DFT results

1. transition state for the gas-phase protolysis reaction TaI₅ + N₂H₄ → Ta(NH₂NH)I₄ + HI, singlet path, step 1 of 2: ωB97X-D3(BJ) imaginary frequency ν‡ (absolute value) 45 cm^-1, I–H bond length (additional bond between the reactants) 2.39 angstrom, I–H Mayer BO (additional inter-reactant bond) 0.21, q_Hirshfeld (first reactant fragment) -0.36 e
2. the transition state of the gas-phase abstraction Ru(chd)(CO)3 + OH → Ru(cyclo[CH2CHCHCHCHCH])(CO)3 + H2O, doublet path; chd: 1,3-cyclohexadiene: ωB97X-D3(BJ) imaginary frequency ν‡ (absolute value) 366 cm^-1, q_Hirshfeld (first reactant fragment) 0.10 e, fragment spin population of reactant 1 0.29
3. the transition state of the gas-phase protolysis Pt(CH2CHCH2)2 + N2H4 → Pt(CH2CHCH2)(NH2NH) + CH3CHCH2, singlet path: ωB97X-D3(BJ) imaginary frequency ν‡ (absolute value) 1120 cm^-1, q_Hirshfeld (first reactant fragment) 0.05 e
4. transition state of the gas-phase protolysis Si(CH3)3(N(CH3)2) + HCOOH → Si(CH3)2(N(CH3)2)(OCHO) + CH4, singlet path: ωB97X-D3(BJ) imaginary frequency ν‡ (absolute value) 1079 cm^-1, q_Hirshfeld (first reactant fragment) 0.20 e